DFT results

reaction Ta((CH3)3CN)(NH)* → Ta((CH3)3CN)N* + H* on N-terminated ε-TaN(10-11) by rev-vdW-DF2 (remark: this method missed its lab check) → reaction barrier measured from the adsorbed reactant 0.83 eV
loss of one O atom from adsorbed RhO(CH2CHCH2) to the Rh(111) surface, leaving Rh(CH2CHCH2)* and O* by optB88-vdW//rev-vdW-DF2 (remark: the same calculation in rev-vdW-DF2 missed its lab check) → reaction barrier measured from the adsorbed reactant 0.15 eV